Computed values

PBE gives a sheet of In2Te2S a ΔEf of -0.26 eV atom⁻¹.
RPBE+D3 predicts that GeSSe (P3m1) has a ΔEf of -0.19 eV atom⁻¹.
PBEsol predicts that BeHg3Zn2Se6 (Cm) has a ΔEf of -0.40 eV atom⁻¹.
LDA predicts that NbSc (R-3m) (remark: doubtful: it includes the strain energy of another functional's geometry) has a ΔEf of 0.24 eV atom⁻¹.
PBE predicts that LaPb2NbO6 (P4/mmm) has a ΔEf of -1.93 eV atom⁻¹.
PBEsol predicts that Co3In2Te2 (R-3m) has a ΔEf of 0.03 eV atom⁻¹.
PBEsol gives MoZrK2O6 (P4/mmm) (remark: doubtful: it includes the strain energy of another functional's geometry) a ΔEf of -2.41 eV atom⁻¹.
PBE+U gives Gd4Pd4Ga2Si (C2/c) a ΔEf of -0.82 eV atom⁻¹.
revPBE gives KGaF4 (I-4m2) a ΔEf of -2.55 eV atom⁻¹.
PBEsol gives Sn3Pb3Si2 (P3m1) a ΔEf of 0.28 eV atom⁻¹.
LDA predicts that tetragonal SnP has a ΔEf of -0.06 eV atom⁻¹.
optB88-vdW gives delta-MoN (P63mc) (remark: doubtful: it includes the strain energy of another functional's geometry) a ΔEf of -0.80 eV atom⁻¹. In the lab, MoN (phase not stated) shows a formation enthalpy of -70 kJ/mol, or -0.363 eV/atom.
vdW-DF-cx predicts that WZr3HfC5 (R3m) (remark: doubtful: it includes the strain energy of another functional's geometry) has a ΔEf of -0.83 eV atom⁻¹.
r²SCAN+SOC gives SnC5Si2 (P3m1) a ΔEf of 0.82 eV atom⁻¹.
MACE-MPA-0 (machine-learned potential) predicts that ZnPdNi3Co3 (P4mm) has a ΔEf of -0.03 eV atom⁻¹.
PBE predicts that TiZrBr3Cl3 (P31m) (remark: doubtful: it includes the strain energy of another functional's geometry) has a ΔEf of -1.59 eV atom⁻¹.